| crystal | space group | case | functional | remark | result |
|---|---|---|---|---|---|
| β-Si3N4 | P63/m | C on Si's site next to Ge on Si's site, charge +1, spin 1/2, about C1 symmetry, nucleus: C with 3 N at 1.38 to 1.40 Å, part of the defect, 2.55 Å from the atom with the most spin | PBEsol on HSE06 geometries | - | isotropic HFCC for ¹³C 0.07 MHz; ¹³C anisotropic hyperfine parameter b (A∥ = a + 2b) 0.62 MHz; ∫(ρ↑ − ρ↓) dV over the atom's Voronoi cell -0.002 electrons |
| diamond (C) | - | Mo_{C} center, charge 0, spin 1, about Td symmetry, nucleus: C with 4 C at 1.54 Å, 3.57 Å from the atom with the most spin, mean of 6 alike | PBEsol on HSE06 geometries | - | isotropic HFCC for ¹³C -0.06 MHz; ¹³C anisotropic hyperfine parameter b (A∥ = a + 2b) 0.44 MHz; ∫(ρ↑ − ρ↓) dV over the atom's Voronoi cell 0.000 electrons |
| 4H-SiC | P63mc | Pt_{i} center, 4H polytype, charge +1, spin 1/2, about C1 symmetry, nucleus: C with 3 Si at 1.79 to 2.17 Å and 1 Pt at 1.93 Å, with the most spin | HSE06 | - | isotropic HFCC for ¹³C 80.4 MHz; ¹³C anisotropic hyperfine parameter b (A∥ = a + 2b) 46.4 MHz; ∫(ρ↑ − ρ↓) dV over the atom's Voronoi cell 0.500 electrons; site-projected net spin of s character (PAW sphere) 0.020 electrons; p contribution to the site's PAW-sphere spin magnetisation 0.259 electrons |
| wurtzite AlN | P63mc | C on N's site next to Li on Al's site, charge -2, spin 1/2, about C3v symmetry, nucleus: C with 3 Al at 1.89 Å and 1 Li at 2.21 Å, part of the defect and with the most spin | r²SCAN on HSE06 geometries | in a test radical the isotropic part was over 25% off the all-electron value | isotropic HFCC for ¹³C 93.8 MHz; ¹³C anisotropic hyperfine parameter b (A∥ = a + 2b) 61.3 MHz |
| monoclinic ZrO2 | P21/c | nearest-neighbor Ga_{Zr}–C_{O} pair, charge +2, spin 1/2, on the O site with 3 Zr at a mean 2.09 Å, about C1 symmetry, nucleus: C with 2 O at 1.34 Å, 1 Ga at 1.90 Å and 1 Zr at 2.68 Å, part of the defect and with the most spin | DD-PBE0 on HSE06 geometries | - | isotropic HFCC for ¹³C 48.9 MHz; ¹³C anisotropic hyperfine parameter b (A∥ = a + 2b) 45.0 MHz; ∫(ρ↑ − ρ↓) dV over the atom's Voronoi cell 0.472 electrons |